Formula & Symmetry & System & Method & Remark & Result \\
\hline
aqueous conversion of [YF3(H2O)4] (capped octahedral, singlet) to [YF3(H2O)3] (octahedral, singlet) & - & balanced with H2O(l) & r2SCAN-D4/SMD//B3LYP-D4 with no outer waters & not checked against measurements & standard Gibbs energy change at 25 °C 0.7 kJ/mol \\
atomic N on the mixed Al/Sc-terminated Al$_3$Sc(111) surface & - & - & RPBE//rev-vdW-DF2 & the same calculation in rev-vdW-DF2 missed its lab check & formation energy (against NH3(g) and H2(g)) 0.10 eV \\
hydroxylated wurtzite ZnO(0001), with 5.6 bridging OH per nm² & - & etch step *Zn + *OH + HF(g) → *Zn-F + H2O(g) (HF turning OH into H2O), surface unit cell of 1.08 nm² & rev-vdW-DF2//r2SCAN+rVV10 & not checked against measurements; a higher saddle may lie on the way; the polar slab has an unscreened field; the saddle covers only a later part of the step & activation barrier (from the start of the path) 0.22 eV; transition-state energy (relative to the separated reactants) -1.09 eV; overall barrier (largest rise from any state to a later one, desorption included) 0.94 eV \\
zinc blende CdS & F$\bar{4}$3m, No. 216 & tungsten interstitial defect, at the chemical-potential limit giving the lowest formation energy, Δμ(W) = 0 eV (elemental reference) & r2SCAN with HSE06 band edges & a lower state may be missing; not checked against measurements & formation energy with Fermi level at valence band top (charge +2) 1.92 eV; formation energy with Fermi level at valence band top (charge +1) 3.59 eV; formation energy with Fermi level in mid gap 4.02 eV \\